r2SCAN+U gives orthorhombic Mn₂FeRuO₆ (space group Ibca) a magnetization M of 0.2 μB per atom.
r2SCAN+rVV10 predicts that trigonal Co₂BPSe₆ (space group P-31m) has a magnetization M of 0.0 μB per atom.